Calculated properties

Compound  Symmetry  Functional  Polycrystalline shear modulus in the Voigt-Reuss-Hill approximation [GPa]  E_VRH [GPa]  C11 [GPa]  C12 [GPa]  C44 [GPa]
NaH  Fm-3m  PBEsol  20.30  47.51  47.31  12.32  22.43